{"compound": "Si3Ge (P-4m2) with As on 0.521% of the Si sites (1.9×10²⁰ cm⁻³)", "system": "ordered alloy, periodic array of neutral dopants, site beside 2 Si and 2 Ge, at the undoped r2SCAN lattice, site symmetry mm2, no spin-orbit coupling", "method": "DFT (r2SCAN)", "remark": "not checked against measurements; another form is close in energy, and other methods may prefer it", "shift of the valence band edge on doping (aligned at the host's cores) [eV]": -0.010, "spectral weight kept by the valence band edge [%]": 99, "share of the valence band edge on As [%]": 0.3, "shift of the conduction band edge on doping (aligned at the host's cores) [eV]": -0.018, "spectral weight kept by the conduction band edge [%]": 100, "share of the conduction band edge on As [%]": 0.6}
{"compound": "zinc-blende aluminum arsenide", "space_group": "F-43m", "system": "O atom occupying an As lattice site neighboring a C atom occupying an As lattice site (O(As)–C(As)), charge 0, Cs symmetry, local vibrational mode: the 9th highest of 12 found about its light atoms, mostly of atoms other than the defect's C and O, in a phonon gap", "method": "DFT (r2SCAN)", "remark": "its lab check passed, but had no case like this; further local modes may be missing", "harmonic wavenumber [cm-1]": 258, "harmonic wavenumber (¹³C in place of ¹²C at the defect's C) [cm-1]": 257}
{"compound": "reaction 2 Ni(iPr-dad)2(g) + 9/2 [AlH(CH3)2]2(g) → Ni2Al3(s) + 6 AlH2(CH3)(g) + 12 CH3CCH(g) + 8 HCN(g) + 41/2 H2(g)", "system": "iPr-dad: 1,4-diisopropyl-1,4-diazabutadiene", "method": "r2SCAN+rVV10//rev-vdW-DF2", "remark": "this method missed its lab check, putting depositions too far uphill", "electronic reaction energy [eV]": 54.20, "reaction free energy with each gas at 1 bar (200 °C) [eV]": 19.94, "reaction free energy with each gas at 1 bar (300 °C) [eV]": 14.09, "reaction free energy with each gas at 1 bar (400 °C) [eV]": 8.23}
{"compound": "InGaZnO4", "space_group": "R3m", "system": "cleavage on the (0001) plane, cation-ordered R3m structure, cut between atomic planes 1.96 Å apart, with O outermost on one side and Ga and O on the other", "method": "DFT (r2SCAN)", "traction (at a rigid opening of 1.05 Å) [GPa]": 20.4, "traction (at a rigid opening of 1.4 Å) [GPa]": 13.0, "traction (at a rigid opening of 1.9 Å) [GPa]": 6.07, "traction (at a rigid opening of 2.6 Å) [GPa]": 3.44, "traction (at a rigid opening of 3.6 Å) [GPa]": 1.36}
{"compound": "As vacancy near the As-terminated GaAs(001)/Al2O3 interface", "system": "9.4 Å into the GaAs from interface 1, the upper As-terminated (001) face of GaAs against Al2O3, at a site bonded to 4 Ga", "method": "DFT (r2SCAN)", "remark": "one site in one model; the same calculation in HSE06 missed its lab check", "transition level above valence band of GaAs (+1/-1) [eV]": 0.46}
{"compound": "ferroelectric lithium tantalate", "system": "Re atom occupying a Ta lattice site (Re(Ta))", "method": "r2SCAN with HSE06 band edges", "remark": "spin-orbit coupling matters here, and is left out; a charge may not be stable; less sure for a partly filled d or f shell; the host's gap is unsure", "transition level above valence band (-1/-2) [eV]": 4.98, "transition level below conduction band (-1/-2) [eV]": 0.46, "transition level above valence band (-2/-4) [eV]": 5.18, "transition level below conduction band (-2/-4) [eV]": 0.25}
{"compound": "a-In-Ga-O (cation ratio In:Ga = 1:2)", "system": "O atom (bonded to 1 In and 2 Ga; 3.80 Å from the defect) at an O vacancy (charge 0; the missing O was bonded to 2 In and 1 Ga; nearest metals Ga at 1.6 Å, In at 1.7 Å, In at 2.7 Å, In at 2.9 Å and Ga at 3.4 Å)", "method": "DFT (r2SCAN)", "remark": "not checked against measurements; a learned potential made the glass; with the core hole its sign may differ", "initial-state O 1s binding-energy shift (relative to its element's mean in the defect-free film) [eV]": -0.26, "initial-state O 1s binding-energy shift (relative to the same atom without the defect) [eV]": -0.21}
{"compound": "reaction Ti(CH3)(Cp)* → Ti(Cp)* + CH3* on Si/Ti-terminated C54-TiSi2(131) (axes a < b < c)", "method": "rev-vdW-DF2", "remark": "this method missed its lab check", "activation barrier from the adsorbed reactant [eV]": 1.04}
{"compound": "β-Si3N4(10-10) with 4.5 NH2/nm² and 4.5 NH/nm²", "system": "band of the wag of NH2 bonded to Si (the higher in wavenumber of 2 such; one mode per cell) at the reacting site after the step N-H* + HfCl4 → N-HfCl3* + HCl, 1.3 nm² surface cell", "method": "r2SCAN+rVV10", "remark": "not checked against measurements; the product may have lower forms", "infrared intensity (per cell, field normal to the surface) [km/mol]": 37}
{"compound": "hydroxylated wurtzite ZnO(10-10) with 3.0 terminal OH, 3.0 bridging OH and 3.0 H2O per nm²", "system": "surface O atom (bonded to Zn, and to Si of the adsorbate; accepting 2 H bonds from O; 0.1 Å above the adsorbate-free surface's top heavy atom) beside the adsorbed product of the step O-H* + SiH2Cl2 → O-SiH2Cl* + HCl, surface coverage 0.75 nm⁻²", "method": "HSE06 ΔSCF on r2SCAN+rVV10 geometries", "remark": "its lab check passed, but had no case like this; the product may have lower forms", "core-level O 1s binding energy (from the vacuum level of the adsorbate-free surface, calibrated to one measured line) [eV]": 535.73, "core-level O 1s binding-energy shift (relative to the substrate's own line) [eV]": 0.78}
{"compound": "uncoated GaN(10-10) substrate", "system": "ordered monolayer of the thiol C11H25NS (R-SH → RS* + H*, R = 11-aminoundecyl, H* on a surface anion), surface density 3.04 molecules per nm², 1 in each cell", "method": "rev-vdW-DF2", "number of gauche bonds in the tails [per cell]": 0, "mean number of bonds to the surface [per molecule]": 1, "bond length from the molecule's S to the surface's Ga [Å]": 2.25}
{"compound": "short-circuited Au/KNbO3/Au heterostructure (tetragonal P4mm film, all layers (001)-oriented)", "system": "thickness 16 cation planes, terminated by NbO2 at the lower and KO at the upper interface, face-centered cubic gold strained to match the film, abrupt junctions, single domain, P spontaneously reversed to point to the top electrode", "method": "PBEsol on r2SCAN+rVV10 geometries", "remark": "not checked against measurements; sensitive to the k-mesh; a band edge is near the Fermi level in r2SCAN+rVV10, so carriers may spill into the film", "out-of-plane electric field in the film (negative if it opposes the polarization) [MV/cm]": 3.8}
{"compound": "gaseous RuClBr3", "system": "name: tribromochlororuthenium", "method": "binary-encounter-Bethe (BEB) theory on G0W0 levels//ωB97X-D3(BJ)", "remark": "not checked against measurements", "peak total electron-impact ionization cross section [Å²]": 21.5, "electron energy at the peak of the ionization cross section [eV]": 66}
{"compound": "Aurivillius-phase SrBi2Ta2O9", "space_group": "Cmc21", "system": "Mg on Bi's site, with the pure elements as reservoirs", "method": "rev-vdW-DF2 with HSE06 band edges", "remark": "not checked against measurements", "formation energy with Fermi level in mid gap [eV]": -1.63, "most stable charge with Fermi level in mid gap [e]": -1}
{"compound": "uncovered (110) surface of TiO2 with the rutile structure", "system": "ordered monolayer of the sulfonic acid C8H18O3S (R-SO3H → RSO3* + H*, R = octyl, H* on a surface anion)", "method": "optB88-vdW on rev-vdW-DF2 geometries", "remark": "this kind of calculation missed its lab check; sensitive to the slab's thickness; at one density or more, not every molecule is bonded to the surface; at one density or more, protons moved, so the layer isn't quite the equation's product", "packing density with the lowest energy per molecule (out of 2.61, 3.49 and 5.23) [molecules/nm²]": 2.61}
{"compound": "a-Ga-Zn-O (cation ratio Ga:Zn = 1:5)", "system": "O atom (bonded to 4 Zn; 3.52 Å from the defect) at interstitial H (charge -1; as a hydroxyl; nearest metals Zn at 2.3 Å, Zn at 2.3 Å, Zn at 2.4 Å, Zn at 2.6 Å and Zn at 2.9 Å)", "method": "HSE06 on r2SCAN geometries", "remark": "such values missed their lab check; a learned potential made the glass; it may ionize in a larger cell; metals trap two of the electrons, and in HSE06 such forms are almost never as stable as charge +1; includes a lasting rearrangement of the glass", "quadrupole coupling C_Q of ¹⁷O [MHz]": -1.76}
{"compound": "CCCO adsorbate on Rh(100)", "method": "rev-vdW-DF2", "remark": "this method missed its lab check", "formation energy (against CH4(g), H2O(g) and H2(g)) [eV]": 4.16}
{"compound": "H3PO4 attack on a Ge(OH)-OGeOH cluster representing GeO with Ge–O bond rupture in aqueous medium", "system": "3 extra explicit H2O, [etchant] = 1 M, associative pathway", "method": "B3LYP-D4/C-PCM", "remark": "this method missed its lab check; counts from a minimum that may not be reached; rough, as its top isn't a saddle", "Gibbs energy rise at 25 °C (between the two points that set ωB97M-V's barrier) [kJ/mol]": 26.1}
{"compound": "a-In-Zn-O (cation ratio In:Zn = 1:2)", "system": "In atom (bonded to 4 O at 2.05 to 2.10 Å), quenched, defect-free, sample ID 5", "method": "DFT (r2SCAN)", "remark": "such values missed their lab check, which had only other elements; a learned potential made the glass", "quadrupole coupling C_Q of ¹¹⁵In [MHz]": -209, "field-gradient asymmetry η": 0.40}
{"compound": "monoclinic ZrO2(-111) hydroxylated to 4.5 bridged OH groups/nm²", "system": "surface Zr atom (bonded to 6 O, and to N of the adsorbate; 1.2 Å below the adsorbate-free surface's top heavy atom) beside the adsorbed product of the step O-H* + SiH(NMe2)3 → O-SiH(NMe2)2* + HNMe2, surface coverage 0.75 nm⁻²", "method": "r2SCAN+rVV10", "remark": "the product may have lower forms", "shortest bond length Zr-O [Å]": 2.07, "longest bond length Zr-O [Å]": 2.25, "bond length Zr-N (to the adsorbate) [Å]": 2.50}
{"compound": "TiN", "space_group": "Fm-3m", "system": "Hf on Ti's site", "method": "DFT (r2SCAN)", "remark": "not checked against measurements", "solution energy (against bulk Hf and bulk Ti) [eV]": 0.39}
{"compound": "α-quartz SiO2", "space_group": "P3221", "system": "C on Si's site next to Ga on Si's site, in its lowest form at each charge", "method": "DD-r2SCAN", "remark": "not checked against measurements", "relaxation volume (charge -1, Fermi level at the valence band top) [Å³]": -17.3, "relaxation volume (charge -1, Fermi level at the conduction band bottom) [Å³]": -38.0, "slope of the formation energy with tensile biaxial strain in the (001) plane (charge -1, Fermi level at the valence band top) [meV/%]": 59, "slope of the formation energy with tensile strain under uniaxial stress along [100] (charge -1, Fermi level at the valence band top, minimum over orientations) [meV/%]": -13, "slope of the formation energy with tensile strain under uniaxial stress along [100] (charge -1, Fermi level at the valence band top, maximum over orientations) [meV/%]": 60}
{"compound": "indium phosphide", "space_group": "F-43m", "system": "ordered alloy with Si substituting for 1 of 8 In atoms, cell formula In7SiP8, SG F-43m, charge 0, tensile axis [111], other σ_ij = 0", "method": "DFT (r2SCAN)", "true tensile stress (at 15% tensile strain) [GPa]": 11.1, "true tensile stress (at 15.6% tensile strain) [GPa]": 11.2, "true tensile stress (at 16.2% tensile strain) [GPa]": 11.3, "true tensile stress (at 17.5% tensile strain) [GPa]": 11.5, "true tensile stress (at 20% tensile strain) [GPa]": 11.4, "true tensile stress (at 22.5% tensile strain) [GPa]": 9.91}
{"compound": "transfer of one iodine atom from AlI3* to the surface, leaving AlI2*, on Cl-modified Al3Sc(111) (Al/Sc-terminated, 8.6 preadsorbed Cl/nm²)", "system": "supercell area of 1.16 nm²", "method": "harmonic transition-state theory on RPBE//rev-vdW-DF2", "remark": "the saddle has no imaginary mode on a rigid slab; may be too fast, as any rise to the separated fragments isn't counted; the reactant is unbound in this method, so this means little", "log10 of the forward rate constant in s⁻¹ (200 °C)": -3.1, "log10 of the forward rate constant in s⁻¹ (300 °C)": -0.4, "log10 of the forward rate constant in s⁻¹ (400 °C)": 1.4}
{"compound": "bare Ir(111)", "system": "C atom (in C14H17Ru; bonded to H, 2 C and Ru; one of 4 alike) of reacted Ru(EtCp)2 (split into C14H17Ru (on Ir) and H (on Ir)), coverage 0.98 per nm²", "method": "r2SCAN ΔSCF on r2SCAN+rVV10 geometries", "remark": "not checked against measurements; other products may be lower; a charge-transfer final state, so the main line may lie higher", "core-level C 1s binding-energy shift (relative to C bonded to H, 2 C and Ru in gaseous Ru(EtCp)2, a mean over 8 such atoms, after adding the adsorbate-free surface's work function) [eV]": 0.28, "final-state (screening) part of the C 1s shift (relative to C bonded to H, 2 C and Ru in gaseous Ru(EtCp)2, a mean over 8 such atoms, after adding the adsorbate-free surface's work function) [eV]": -2.00}
{"compound": "bare Pt(111)", "system": "surface Pt atom (bonded to 9 Pt, and to Cl of the adsorbate; level with the adsorbate-free surface's top heavy atom; one of 4 alike) beside the adsorbed product of the step BCl3 → BCl2* + Cl*, coverage 0.94 per nm²", "method": "PBEsol ΔSCF on r2SCAN+rVV10 geometries", "remark": "its lab check passed, but had no case like this; the program warned about the relaxation's electronic state; the product may have lower forms", "core-level Pt 4f7/2 binding energy (from the Fermi level, calibrated to one measured line) [eV]": 70.98, "core-level Pt 4f7/2 binding-energy shift (relative to the substrate's own line) [eV]": -0.08}
{"compound": "Ta2AlC", "space_group": "P63/mmc", "system": "interstitial F, most stable site, F next to 3 Al and 2 Ta, F taken from F2 gas", "method": "PBEsol on rescaled r2SCAN geometries", "remark": "not checked against measurements", "solution energy (without zero-point energy) [eV]": -2.17, "solution energy (with zero-point energy from r2SCAN) [eV]": -2.16}
{"compound": "clean InN(11-20)", "system": "reaction Ga(CH3)3(g) → Ga(CH3)2* + CH3* (dissociative adsorption; Ga(CH3)2 goes to the N atom and CH3 to the In atom) at two bonded surface atoms (bare In and bare N), 1.40 nm² cell", "method": "RPBE//r2SCAN+rVV10", "remark": "not checked against measurements", "adsorption energy before reaction (negative if bound) [eV]": -0.35, "reaction energy (from the separated reactants to the product) [eV]": -0.77}
{"compound": "amorphous In-Ga-Zn oxide (In:Ga:Zn = 2:1:1)", "system": "In atom (bonded to 6 O; to 5 O without the defect; 3.97 Å from the defect) at an O vacancy (charge 0; the missing O was bonded to 2 In, 1 Ga and 1 Zn; nearest metals Ga at 2.2 Å, Zn at 2.2 Å, In at 2.3 Å, In at 2.6 Å and In at 3.0 Å)", "method": "HSE06 on r2SCAN geometries", "remark": "such values missed their lab check, which had only other elements; a learned potential made the glass; includes a lasting rearrangement of the glass", "quadrupole coupling C_Q of ¹¹⁵In [MHz]": -244}
{"compound": "a-In-Ga-O (cation ratio In:Ga = 2:1)", "system": "Ga atom (bonded to 4 O; 3.61 Å from the defect) (the higher in coupling of 2 such) at an O vacancy holding two H (charge +2; as one H on metal and a hydroxyl; the missing O was bonded to 4 In; nearest metals In at 2.1 Å, In at 2.2 Å, In at 2.5 Å, In at 2.6 Å and Ga at 3.6 Å)", "method": "LAK on r2SCAN geometries", "remark": "such values missed their lab check; a learned potential made the glass", "quadrupole coupling C_Q of ⁷¹Ga [MHz]": 23.0}
{"compound": "one F atom replacing one O atom in amorphous In-Zn oxide (In:Zn atomic ratio 1:1)", "system": "averaged over sites", "method": "HSE06 (relaxed in HSE06)", "remark": "a learned potential made the glass; not checked against measurements; the sites that gave a value needn't be typical; some of the neutral vacancies are shallow in r2SCAN, and may ionise in a larger cell", "Fermi level, counted upwards from the conduction band minimum, at which the ion takes two electrons and parts into a neutral O vacancy and a distant ion (charge +1) [eV]": 0.70}
{"compound": "reaction C2H6* → 2 CH3* on Al-terminated D023-ZrAl3(110)", "method": "rev-vdW-DF2", "C-C distance in the transition state (breaking bond) [Å]": 2.21, "magnitude of the transition state's imaginary frequency (rigid slab) [cm-1]": 610, "net Bader charge on the adsorbate in the transition state [e]": -0.45, "zero-point correction to the forward barrier [eV]": -0.13}